First-principles data

crystal	symmetry	case	experiment	theory	remark	result
PdCoSi2	P21/m, no. 11	+1.5% [100] uniaxial strain	-	GGA-PBE	-	volume per atom 13.4 Å³/atom
ordered GaSe0.5S0.5	-	2D form	-	HSE06@PBE	-	computed E_g 2.89 eV
GaAl2B3N6	Cm, no. 8	+1.5% [100] uniaxial strain	-	HSE06@PBE	-	computed E_g 5.52 eV
LiAg2Ga	Fm-3m, no. 225	lattice parameters set to LiAg2Al values	-	PBE+D3	-	N(E) within ~0.2 eV of E_F 0.263 states/eV per atom; average Fermi velocity 12.46 10⁵ m/s
ZrSiS	P4/nmm	-2.4% biaxial strain in the (001) plane	-	GGA-PBEsol	-	elastic strain energy 19.29 meV atom⁻¹; average in-plane stress (tensile positive) -7.444 GPa
PdNi3	Pmmm	-	-	GGA-PBEsol	-	N(E) within ~0.2 eV of E_F 1.643 states/eV per atom; average Fermi velocity 2.221 10⁵ m/s; degree of spin polarisation around E_F -80.49 %; largest on-site spin moment 0.724 μB
cubic LiNbO3	-	-	LiNbO3 (R3c): smallest direct gap = 3.9 eV (single crystal, 298 K, direct transition)	TASK	-	computed minimum direct band gap 3.315 eV
Na3InF6	Fm-3m, no. 225	-	-	GGA-PBEsol	-	softest optical mode frequency at q = 0 (negative if unstable) -131.9 cm^-1
ZrTaF6	I4/mmm, no. 139	lattice parameters set to ZrVF6 values	-	GGA-PBEsol	-	average nearest-neighbor distance ⟨d_NN⟩ 2.003 Å; mean bond length between the Ta site and its 6 nearest neighbours 1.998 Å
Pb2NiWO6	Fm-3m, no. 225	-1% [001] uniaxial strain	-	HSE	-	largest on-site spin moment 1.744 μB
KNaMnO3	Cmcm, no. 63	-	-	PBE+U	-	net magnetic moment μ 0.00 μ_B/atom
Pb3ZrTi2O9	Cmmm, no. 65	pressure: 8 GPa	-	r²SCAN	-	longest center-to-vertex distance in the O coordination polyhedron 2.069 Å; volume strain ε_V -4.168 %
CsTlPtCl3Br3	R3m, no. 160	-	-	GGA-PBEsol	-	computed E_g 1.40 eV
ordered Hf0.5Zr0.25Ti0.25N	R3m, no. 160	+1.5% [11-20] uniaxial strain	-	GGA-PBEsol	-	N(E) within ~0.2 eV of E_F 0.317 states/eV per atom; elastic strain energy 2.788 meV atom⁻¹; longitudinal stress in uniaxial tension (+) or compression (−) 5.529 GPa
ordered SnSe0.25Te0.75	P4/mmm, no. 123	biaxially strained by -4.5% in the (001) plane	-	PET-OMat-S (machine-learned potential)	-	softest optical mode frequency at q = 0 (negative if unstable) -33.21 cm^-1
Pt2Zn3	P63/mmc	on the lattice of Pt2Sn3	-	r²SCAN	-	computed E_g 0.00 eV
ZrSi2O6	C2, no. 5	-	-	GGA-PBEsol	-	computed E_g 5.09 eV
Cu2ZnSnSSe3	Cm	-	-	PET-OMat-S (machine-learned potential)	-	volume per atom 22.9 Å³/atom
ordered InSe0.75S0.25	P3m1, no. 156	-	-	LDA	-	softest optical mode frequency at q = 0 (negative if unstable) 19.68 cm^-1
TaVO5	Pm, no. 6	-	-	GGA-PBEsol	-	computed minimum direct band gap 1.362 eV
CrCS	Pmn21	-0.8% biaxial strain in the (001) plane	-	MACE-MPA-0 (machine-learned potential)	doubtful: it relaxed to a cell whose proportions differ from the given one's by over 8%	volume per atom 11.9 Å³/atom
LuYAl2O6	R32	-	-	LAK	-	directionally averaged hole effective mass (harmonic mean) 0.953 m_e
Cd2MgSe3	P3m1	-	-	PET-OMAD-S (machine-learned potential)	-	enthalpy of formation -0.78 eV per atom
Rb2NaAgTi2O6	C2, no. 5	-	-	r²SCAN	-	shortest O–neighbor distance in the first coordination shell 1.758 Å; longest center-to-vertex distance in the O coordination polyhedron 1.998 Å